DFT results

With r²SCAN, we obtain for Ca2Pd4GaGe3 (P-4m2) a reflectance (450 nm) of 55 %, a reflectance (550 nm) of 71 %, a reflectance (633 nm) of 73 % and a reflectance (650 nm) of 73 %.